Simulation summary

amorphous indium gallium zinc oxide with an atomic ratio of In:Ga:Zn = 1:4:1, 12 Zn atoms, non-defective cell, melt-quench realization 7; HSE06 on r2SCAN geometries (remark: such values missed their lab check; a learned potential made the glass); average magnitude of the ⁶⁷Zn quadrupole coupling constant C_Q over all Zn atoms 23.9 MHz; magnitude of the ⁶⁷Zn quadrupole coupling constant C_Q averaged over the 7 atoms with 4 O nearest neighbors 28.6 MHz; magnitude of the ⁶⁷Zn quadrupole coupling constant C_Q averaged over the 5 atoms with 5 O nearest neighbors 17.3 MHz
amorphous Ga-Zn oxide (Ga:Zn = 1:1), 36 Zn atoms, defect-free, quenched sample 5; r2SCAN (remark: such values missed their lab check; a learned potential made the glass); average magnitude of the ⁶⁷Zn quadrupole coupling constant C_Q over all Zn atoms 23.5 MHz; magnitude of the ⁶⁷Zn quadrupole coupling constant C_Q averaged over the 3 atoms with 3 O nearest neighbors 47.4 MHz; magnitude of the ⁶⁷Zn quadrupole coupling constant C_Q averaged over the 26 atoms with 4 O nearest neighbors 21.1 MHz; magnitude of the ⁶⁷Zn quadrupole coupling constant C_Q averaged over the 6 atoms with 5 O nearest neighbors 21.3 MHz
amorphous Ga-Zn-O with Ga:Zn = 1:5, 60 Zn atoms, non-defective cell, melt-quench realization 7; r2SCAN (remark: such values missed their lab check; a learned potential made the glass); average magnitude of the ⁶⁷Zn quadrupole coupling constant C_Q over all Zn atoms 22.0 MHz; magnitude of the ⁶⁷Zn quadrupole coupling constant C_Q averaged over the 53 atoms with 4 O nearest neighbors 21.0 MHz; magnitude of the ⁶⁷Zn quadrupole coupling constant C_Q averaged over the 5 atoms with 5 O nearest neighbors 21.1 MHz
amorphous indium gallium zinc oxide with an atomic ratio of In:Ga:Zn = 5:1:6, 36 Zn atoms, non-defective cell, melt-quench realization 5; HSE06 on r2SCAN geometries (remark: such values missed their lab check; a learned potential made the glass); average magnitude of the ⁶⁷Zn quadrupole coupling constant C_Q over all Zn atoms 22.3 MHz; magnitude of the ⁶⁷Zn quadrupole coupling constant C_Q averaged over the 3 atoms with 3 O nearest neighbors 53.7 MHz; magnitude of the ⁶⁷Zn quadrupole coupling constant C_Q averaged over the 22 atoms with 4 O nearest neighbors 20.7 MHz; magnitude of the ⁶⁷Zn quadrupole coupling constant C_Q averaged over the 11 atoms with 5 O nearest neighbors 17.1 MHz
amorphous In-Zn-O with In:Zn = 1:5, 60 Zn atoms, non-defective cell, melt-quench realization 6; HSE06 on r2SCAN geometries (remark: such values missed their lab check; a learned potential made the glass); average magnitude of the ⁶⁷Zn quadrupole coupling constant C_Q over all Zn atoms 21.3 MHz; magnitude of the ⁶⁷Zn quadrupole coupling constant C_Q averaged over the 5 atoms with 3 O nearest neighbors 51.4 MHz; magnitude of the ⁶⁷Zn quadrupole coupling constant C_Q averaged over the 50 atoms with 4 O nearest neighbors 19.0 MHz; magnitude of the ⁶⁷Zn quadrupole coupling constant C_Q averaged over the 5 atoms with 5 O nearest neighbors 13.8 MHz
amorphous indium gallium zinc oxide with an atomic ratio of In:Ga:Zn = 1:1:2, 36 Zn atoms, non-defective cell, melt-quench realization 7; HSE06 on r2SCAN geometries (remark: such values missed their lab check; a learned potential made the glass); average magnitude of the ⁶⁷Zn quadrupole coupling constant C_Q over all Zn atoms 25.3 MHz; magnitude of the ⁶⁷Zn quadrupole coupling constant C_Q averaged over the 33 atoms with 4 O nearest neighbors 24.9 MHz
amorphous indium gallium zinc oxide with an atomic ratio of In:Ga:Zn = 3:2:1, 12 Zn atoms, non-defective cell, melt-quench realization 6; HSE06 on r2SCAN geometries (remark: such values missed their lab check; a learned potential made the glass); average magnitude of the ⁶⁷Zn quadrupole coupling constant C_Q over all Zn atoms 21.2 MHz; magnitude of the ⁶⁷Zn quadrupole coupling constant C_Q averaged over the 7 atoms with 4 O nearest neighbors 20.5 MHz; magnitude of the ⁶⁷Zn quadrupole coupling constant C_Q averaged over the 5 atoms with 5 O nearest neighbors 22.2 MHz